* Lu$_{2}$FeCo$_{3}$ (P4$_{3}$32): r2SCAN meta-GGA mean linear thermal expansion at 300 K in the full quasi-harmonic approximation by r2SCAN 12.5 10⁻⁶/K, share of the positive part of the expansion at 300 K that modes with a negative Grüneisen parameter cancel, by r2SCAN 0.00 %
* triclinic SbNOF6 (P1, no. 1): r2SCAN+rVV10 bulk modulus 20 GPa
* MoOs$_{3}$Si$_{4}$ (R3): r2SCAN meta-GGA energy of formation -0.35 eV/atom
* HgGeSb2 (I-42d): r2SCAN+rVV10 volume 31.0 Å³/atom
* Si$_{3}$Te$_{5}$Se (P2$_{1}$/c): r2SCAN meta-GGA bulk modulus 16 GPa
* TiOTe (P213): r2SCAN+U static permittivity 46.9
* Zr$_{2}$Se$_{3}$ (R$\bar{3}$): r2SCAN+rVV10 volume 23.4 Å³/atom
* Cr$_{3}$SiB$_{4}$ (013) (Pmmm): r2SCAN meta-GGA surface energy 1.91 J/m2